Computed values

hybrid DFT (HSE06) gives a neutral Pt vacancy (10-fold site) in LaPt3Sn [P4mm] (30-atom cell) a density of electronic states g(E) within roughly 0.4 eV on either side of the Fermi level of 0.371 states/eV per atom.
rVV10 predicts that SbS2 [C2/m] has a calculated bandgap energy of 0.96 eV.
hybrid DFT (HSE06) predicts that Ni₄Yb₂AsP₃ [Amm2] has a calculated bandgap energy of 0.00 eV.
vdW-DF-cx gives a neutral La vacancy (site 3 of 5) in La12Y3Sc [P4/mmm] (32-atom cell, from the pure elements) (remark: doubtful: it includes the strain energy of another functional's geometry) an E_f of 2.31 eV.
DFT (r2SCAN) predicts that Fe_Tc in TcV [Pm3̄m] (1 in every 16 substituted) has a substitution energy E_sub of 1.25 eV.
PBEsol+DMFT gives Vac_Co⁰ (next to 6 Co and 6 Cu) in Cu₃NiCo₄ [R3̄m] (calculated in a cell of 32 atoms) a largest lasting magnetic moment of any d shell in the paramagnetic regime of 1.080 μB and a largest instantaneous d-shell magnetic moment of 1.675 μB.
hybrid DFT (HSE06) predicts that GaInLaCa (110) [F4̄3m] (film 10.7 angstroms in thickness) (remark: doubtful) has a density of electronic states g(E) within roughly 0.2 eV on either side of the Fermi level of 0.418 states/eV per atom.
MACE-MPA-0 (machine-learned potential) gives Sn2SiGe [P63mc] a bulk elastic modulus of 52 GPa.
hybrid DFT (HSE06) gives Zn₂RuZr₃ [P3̄m1] a calculated occupied-unoccupied gap of 0.027 eV.
DFT (PBEsol) gives Bi₂ScS₄Cl [C2/m] (remark: doubtful: it relaxed to a cell whose proportions differ from the given one's by over 8%) a volume of 22.2 Å³ per atom.
DFT (PBEsol) predicts that Pd₂Ti₂ZrHf [I4/mmm] has a volume of 17.4 Å³ per atom.
DFT (r2SCAN) gives CdRbSbBr₃Cl₃ [P1] an average distance from Br to its 2 nearest neighbors of 2.803 Å.